{"formula": "HgPuCl6", "sg": "C2/m", "xc": "r2SCAN+rVV10", "energy above hull (E_hull) [meV per atom]": 61, "cohesive energy of the solid [eV atom⁻¹]": 3.14, "calculated density [g/cm^3]": 4.91, "ΔHf (incl. SOC) [eV atom⁻¹]": -1.611}
{"formula": "K2NbBr2Cl4", "sg": "C2/m", "xc": "r2SCAN+rVV10", "energy above hull (E_hull) [meV per atom]": 3, "cohesive energy of the solid [eV atom⁻¹]": 3.68, "calculated density [g/cm^3]": 3.11}